{"compound": "Ga3Pt4Ba2Sb", "space_group": "#21", "method": "HSE06 hybrid DFT", "density of states N(E) averaged over approximately EF ± 0.4 eV [states/eV per atom]": 0.318}